DFT results

Formula; Case; Functional; Remark; Reactive sticking coefficient at 300 °C (log10)
Ti(CH3)Cl3* → Ti(CH3)Cl2* + Cl* on Si-terminated C54-TiSi2(111) with 17.6 Ti/nm² preadsorbed; lateral cell area: 1.36 nm²; harmonic transition-state theory on rev-vdW-DF2; "this method missed its lab check on clean surfaces' barriers; the program warned about an electronic state; may be too fast, as any rise to the separated fragments isn't counted"; 0.0